Simulation summary

formula & system & method & remark & result \\
\hline
MgO(111) after surface hydroxylation, with 13.1 OH/nm² in bridging positions & F atom (bonded to 3 Mg of the surface; accepting an H bond from O) of reacted HF (split into F (on Mg) and H2O (with OH from the slab, with no bond to the surface)), adsorption density 1.09 nm⁻² & HSE06 ΔSCF on r2SCAN+rVV10 geometries & not checked against measurements; other products may be lower & core-level F 1s binding-energy shift (relative to F bonded to H in gaseous HF) -6.30 eV \\
reaction CH3OH* + F* → CH3O* + HF* on the Rh(111) surface & - & RPBE//rev-vdW-DF2 & not checked against measurements & reaction energy (each species adsorbed separately) -0.09 eV \\
amorphous multicomponent oxide with In, Ga and Zn cations in a mole ratio of 1:2:1 & Zn atom (bonded to 4 O at 1.92 to 2.06 Å), quenched sample no. 1, free of defects & r2SCAN with semicore states & such values missed their lab check; a learned potential made the glass; the sign means little, as η is near 1 & quadrupole coupling C_Q of ⁶⁷Zn 19.7 MHz \\
α-quartz SiO2 & defect pair of a F interstitial defect and Si-site Ge (F(i)–Ge(Si)), charge 0, spin 1/2, about C1 symmetry, nucleus: Si with 4 O at 1.60 to 1.67 Å, 1.67 Å from the atom with the most spin & DD-PBE0 on HSE06 geometries & HSE06, which gave the structure, may spread the hole too far; the isotropic part lacks core polarization & isotropic ²⁹Si hyperfine coupling a 29.6 MHz; axial ²⁹Si hyperfine coupling b (A∥ = a + 2b) -0.64 MHz \\